According to GGA-PBEsol, FeAl6Ge2 (#189) has a calculated band gap of 0.00 eV.
According to optPBE-vdW, Mg2Ga2S2Se3 (P-3m1) has a volume of 23.1 Å³/atom.
At the HSE06 level, Fe6InSi (#166) (spins ferromagnetic) shows a net magnetic moment of 2.01 μB/atom.
At the GGA-PBEsol level, Nb15In (#221) (+1.5% shear strain between [001] and [110]) shows a density of states within about 0.4 eV of the Fermi level of 1.090 states/eV per atom, an energy relative to the unstrained cell of 0.356 meV/atom and a shear stress of 0.445 GPa.
According to mBEEF, Sn5S7 (#164) has a density of states within about 0.4 eV of the Fermi level of 0.353 states/eV per atom.
At the GGA-PBEsol level, Sr2Pd2Ag (#15) shows a density of states within about 0.2 eV of the Fermi level of 0.327 states/eV per atom, a shear modulus (Hill average) of 22.73 GPa, a Young's modulus (Hill average) of 60.28 GPa, an energy relative to the Immm structure of 11.14 meV/atom, a Poisson's ratio (Hill average) of 0.326 and a longitudinal speed of sound in a polycrystal of 3.546 km/s.
At the GGA-PBEsol level, SrAuO2 (#12) (-0.5% uniaxial strain along [010]) shows a volume of 15.5 Å³/atom.
At the r²SCAN level, CsScZnF6 (#149) shows a volume of 18.7 Å³/atom.